Calculated properties

With DFT-HSE06, we obtain for cubic MgHfIrGa intermetallic (F-43m) an elastic stiffness coefficient c44 of 115.4 GPa and a polycrystalline Poisson's ratio ν (Hill average) of 0.332.